DFT results

compound & space group & functional & result \\
\hline
RbSn2Cl5 & I4/mcm & r2SCAN+rVV10, averaged at 300 K & mean hole mass 1.86 mₑ \\
orthorhombic KCrBr3 & Pnma, #62 & a calculation of effective masses (r2SCAN on HSE06's structure, without spin-orbit coupling) & mean hole mass 4.35 mₑ; hole mass in the lightest direction 3.44 mₑ; hole mass in the heaviest direction 5.28 mₑ; density-of-states mass of the holes 4.39 mₑ; holes' distance to the next band at their edge 0.17 eV; holes' least distance to the next band, among the states near their edge 0.00 eV \\
cubic LuScF6 & Fm-3m, #225 & r2SCAN, averaged at 300 K & mean hole mass 10.98 mₑ \\
cubic Mg4Se3 & P-43m, #215 & r2SCAN, averaged at 300 K & mean hole mass 0.50 mₑ \\